Calculated properties

Ga1 N1, arsenic–fluorine defect pair (As_{N}–F_{N}), charge +1, spin 1/2, about C1 symmetry, nucleus: Ga with 3 N at 1.92 to 1.94 Å, 2.9 Å from the atom with the most spin by r2SCAN on HSE06 geometries (remark: this charge is never the stable one; the isotropic part lacks core polarization; in a test radical the isotropic part was over 25% off the all-electron value) → isotropic ⁶⁹Ga hyperfine coupling a 351 MHz, axial ⁶⁹Ga hyperfine coupling b (A∥ = a + 2b) 40.5 MHz
Ga1 P1, silicon–silicon defect pair (Si_{Ga}–Si_{Ga}), charge +1, spin 1/2, about C2v symmetry, nucleus: Ga with 4 P at 2.35 to 2.39 Å, 3.78 Å from the atom with the most spin, mean of 4 alike by hybrid DFT (HSE06) (remark: the isotropic part lacks core polarization) → isotropic ⁶⁹Ga hyperfine coupling a 15.3 MHz, axial ⁶⁹Ga hyperfine coupling b (A∥ = a + 2b) -0.64 MHz
monoclinic Ga2O3, fluorine–lithium defect pair (F_{O}–Li_{Ga}), charge 0, spin 1/2, on the Ga site with 4 O at a mean 1.84 Å and the O site with 3 Ga at a mean 1.91 Å, about C1 symmetry, nucleus: Ga with 6 O at 1.92 to 2.08 Å, 2.02 Å from the atom with the most spin by DD-PBE0 on HSE06 geometries (remark: the isotropic part lacks core polarization) → isotropic ⁶⁹Ga hyperfine coupling a -54.7 MHz, axial ⁶⁹Ga hyperfine coupling b (A∥ = a + 2b) -0.44 MHz
InGaZnO4 (space group P2/m), Re on Ga's site, Ga and Zn ordered in rows, charge +1, spin 3/2, about C1 symmetry, nucleus: Ga with 4 O at 1.88 to 1.92 Å, 3.18 Å from the atom with the most spin by hybrid DFT (HSE06) (remark: the isotropic part lacks core polarization) → isotropic ⁶⁹Ga hyperfine coupling a 49.6 MHz, axial ⁶⁹Ga hyperfine coupling b (A∥ = a + 2b) 1.66 MHz
As1 Ga1, tellurium–vacancy defect pair (Te_{As}–V_{Ga}), charge 0, spin 1, about C3v symmetry, nucleus: Ga with 4 As at 2.44 to 2.47 Å, 2.44 Å from the atom with the most spin, mean of 3 alike by hybrid DFT (HSE06) (remark: the ground state is unsure; probably depends on the cell's size; the isotropic part lacks core polarization) → isotropic ⁶⁹Ga hyperfine coupling a -23.6 MHz, axial ⁶⁹Ga hyperfine coupling b (A∥ = a + 2b) 1.17 MHz